At the DFT-HSE06 level, the (100) surface of RbNbAsO5Cl (P4/nmm) (10.0 Å film) shows a surface energy γ of 0.46 J/m^2. According to HSE12s, tetragonal AuAg2Sn (P4/mmm, #123) has a DOS near EF (about ±0.4 eV) of 0.255 states/eV per atom. At the PET-OMat-S (machine-learned potential) level, monoclinic V3Sn5Ge (C2, #5) shows a G_Hill of 52.16 GPa, a VRH Young's modulus of 131.3 GPa, a maximum zone-centre vibrational frequency of the computational cell of 232.2 cm^-1, an enthalpy of mixing ΔH_mix from the P6222 end members VGe2 and VSn2 of 27.94 meV/atom, a ν (Hill average) of 0.259 and a vL (polycrystal) of 4.485 km s⁻¹. At the DFT-PBEsol level, the (001) facet of orthorhombic Au4Ag3 (Immm, #71) (10.0 Å thin film) shows a DOS near EF (about ±0.2 eV) of 0.266 states/eV per atom. At the EAM (force field) level, CoNi4Cu (P4/mmm) shows a frequency of the lowest Γ-point optical mode (negative values denote imaginary frequencies) of 105.8 cm^-1. At the rev-vdW-DF2 level, neutral V_{Zr} in monoclinic Zr2Ta2WC5 (C2/m, #12) (30-site supercell, all Δμ = 0 relative to the elemental phases) (remark: doubtful: it includes the strain energy of another functional's geometry) shows an E_f of 5.71 eV. According to DFT-HSE06, orthorhombic Ca3PbH2 (Cmcm, #63) has a computed Eg (direct) of 0.524 eV. At the DFT-r2SCAN level, a (111) film of CoPt3 (about 11 Å thick, with Fe for the outermost Co) shows a vacuum work function of 5.36 eV. At the DFT-PBEsol level, Bi_{Te} (next to 2 Ba and 2 La) in orthorhombic BaLa2Te4 (Cmcm, #63) (1 of 16 replaced) shows a ΔE_sub of 2.41 eV. At the DFT-PBEsol level, monoclinic VCo2Ni3 (Cm, #8) (remark: doubtful) shows an average volume per atom of 10.6 Å³/atom. At the DFT-HSE06 level, monoclinic Ag2ZnSnO4 (Pc, #7) shows a computed Eg of 1.29 eV. At the r2SCAN+D3(BJ) level, neutral Li_{i} in triclinic Hf2Pt3Se5Te5 (P1, #1) (supercell size: 30 atoms) shows a DOS near EF (about ±0.4 eV) of 0.332 states/eV per atom.